First-principles data

With DFT (LDA), we obtain for BeAl2O4 in #62 a C33 of 527 GPa, a C44 of 147 GPa and a C66 of 150 GPa.